| formula | system | method | remark | result |
|---|---|---|---|---|
| 5-atom Rh cluster on the hydroxylated m-HfO₂ (1̄11) surface, with terminal and bridging OH coverages of 2.3 and 2.3 nm⁻² | lowest heaped or upright form | r²SCAN+rVV10 | - | smallest Rh-Rh separation within the cluster 2.37 Å; shortest bond length to surface O 2.12 Å; Q_Bader of the cluster 0.12 e; sum of the Hirshfeld spin moments of the cluster atoms 1.0 Bohr magnetons; E_adh, frozen free-cluster reference (positive = bound) 5.26 eV |
| rhombohedral perovskite lanthanum aluminum oxide | nitrogen on the oxygen site (N_O), charge +3, C1 symmetry, local vibrational mode: the highest of 3 found about its light atoms | PBEsol at r²SCAN's lattice | its lab check passed, but had no case like this | harmonic frequency 899 cm⁻¹ |
| a-InGaO (In:Ga = 1:1) | Ga atom (bonded to 4 O at 1.81 to 1.88 Å), defect-free, quenched sample 5 | LAK on r²SCAN geometries | such values missed their lab check; a learned potential made the glass; the sign means little, as η is near 1 | ⁷¹Ga quadrupole coupling C_Q (eQV_zz/h) 13.7 MHz |
| gaseous Si(tBu)Cl3 | name: (tert-butyl)trichlorosilane | G0W0@ωB97X-D3(BJ)//ωB97X-D3(BJ) | not checked against measurements | IE of occupied level 14, numbered from the top with degenerate levels merged 22.7 eV; IE of occupied level 15, numbered from the top with degenerate levels merged 25.3 eV; IE of occupied level 16, numbered from the top with degenerate levels merged 25.6 eV; IE of occupied level 17, numbered from the top with degenerate levels merged 26.4 eV |
| AlMe2(OiPr) adsorbed on θ-TaN(0001), with a full layer of NH in the places of the next N | coverage 1.12 per nm², intact | r²SCAN+rVV10 | an idealized termination | shortest Al_ads–N_surf bond distance 2.00 Å; shortest donor-H-to-acceptor distance in N-H···O hydrogen bonds from the surface 1.77 Å; largest change in Al-O bond length on adsorption 0.070 Å; largest change in Al-C bond length on adsorption 0.057 Å |
| wurtzite aluminum nitride | zirconium on the aluminum site (Zr_Al), charge -1, 2 unpaired electrons, no free-carrier scattering, averaged over directions | r²SCAN + T-matrix and Boltzmann transport | this method missed its lab check on dopants that give free carriers; the defect's scattering is probably a little low; leaves out scattering by the defect's spin or reorientation | defect density threshold for 10% suppression of κ_ph at T = 300 K 2e+18 per cm³; defect density threshold for 50% suppression of κ_ph at T = 300 K 3.7e+19 per cm³ |
| oxygen vacancy near the SiO₂/Ge(001) interface | 0.4 Å into the Ge from interface 2, at a site bonded to 2 Ge | HISS | one site in one model; one charge is only metastable; the same calculation in HSE06 missed its lab check | (0/-1) charge transition level above the Ge VBM 2.15 eV; (0/-2) charge transition level above the Ge VBM 1.46 eV |
| unsupported 6-cation-layer ZrO₂ (1̄11) slab cleaved from the monoclinic P21/c phase | bare, doped with 1 La for Zr and 1 F for O per 44 Å² cell, dopants in the outermost cation layer | one-shot HSE06 on r²SCAN+rVV10 orbitals and geometries | the same calculation in r2SCAN+rVV10 missed its lab check | La segregation energy with respect to the middle of the slab (negative values favour segregation) -2.465 eV per La |
| adsorbate-free Si(001)-(2 × 1) | reaction H2O(g) → OH* + H* (dissociative adsorption) at facing atoms of two dimer rows (bare Si and bare Si), 2.36 nm² cell | rev-vdW-DF2//r²SCAN+rVV10 | not checked against measurements | ΔE_ads of the pre-reaction complex (negative when bound) -0.81 eV |
| Ti substituted at the W position in non-crystalline Ru₄₆W₂₈N₂₆ | mean over sites | r2SCAN meta-GGA | a learned potential made the glass | Bader partial charge of titanium 1.67 e; V_Bader(Ti) 8.8 Å^3; magnetic moment on Ti 0 Bohr magnetons; distance from Ti to its nearest neighbor 1.98 Å |
| gas-phase ligand exchange between BBr₃ and Al(C₂H₅)₃ to form BBr₂CH₂CH₃ and Al(C₂H₅)₂Br | - | ωB97X-D3(BJ) | - | length of the reacting B–Br bond in the first reactant 1.89 Å; Mayer bond index for the B-Br bond that reacts in the first reactant 1.38; B partial charge in the first reactant (Hirshfeld scheme) 0.09 e; Al–C interatomic distance for the bond undergoing reaction in the second reactant 1.96 Å; Mayer bond index for the Al-C bond that reacts in the second reactant 1.03; Hirshfeld partial charge on the Al atom of the second reactant 0.57 e |
| MoBr2 adsorbed on Mo(110) precovered with 6.2 Br per nm² | 1.12 nm² cell | r²SCAN+rVV10//rev-vdW-DF2 | the same calculation in rev-vdW-DF2 missed its lab check on clean surfaces | formation energy with Mo(s), HBr(g) and H₂(g) as reference states -1.46 eV; change in adsorption energy relative to the clean surface (positive = weaker binding) 1.99 eV |